compound, case, theory, result
InAs, "H interstitial defect (Hᵢ), defect charge of +1", DFT-r2SCAN, distance from H to As (the nearest As) 1.53 Å; distance from H to In (the nearest In) 2.14 Å; distance from H to In (the 2nd to 4th nearest In) 3.35 Å
AlAs, "H interstitial defect (Hᵢ), defect charge of +1", DFT-HSE06, distance from H to As (the nearest As) 1.54 Å; distance from H to Al (the nearest Al) 1.84 Å; distance from H to Al (the 2nd to 3rd nearest Al) 3.15 Å; distance from H to Al (the 4th nearest Al) 3.18 Å; distance from H to As (the 2nd nearest As) 3.20 Å; distance from H to As (the 3rd to 4th nearest As) 3.24 Å